At the r²SCAN+rVV10 level, a surface Ru atom (bonded to H and 9 Ru; 1.2 Å below the adsorbate-free surface's top heavy atom; one of 2 alike) beside intact adsorbed ZnEt2 on Ru(0001) surface with a 1/4 ML p(2×2) oxygen adlayer in hcp hollow sites (surface coverage 0.57 nm⁻²) (remark: at best metastable, as a reacted form is lower) shows a bond length Ru-H of 1.98 Å, a shortest bond length Ru-Ru of 2.57 Å and a longest bond length Ru-Ru of 2.71 Å.